First-principles data

Task: estimate the rev-vdW-DF2//r2SCAN+rVV10 result for the reaction SnH4(g) → SnH3* + H* (dissociative adsorption) at two neighbouring atoms of a step's edge (bare Si and bare Si) on otherwise H-covered Si(001)-2×1 with unrebonded SB steps (4.73 nm² cell) (remark: r2SCAN+rVV10 missed its lab check on barriers; a barrierless path may exist; a spin crossing wasn't calculated; its electronic state is in doubt).
Answer: surface reaction barrier from the adsorbed reactant, E_act -0.03 eV, E_TS − E(separated reactants) -0.27 eV, ΔE‡_rev 2.31 eV and overall barrier height, largest energy difference between any state and a later, higher one 0.00 eV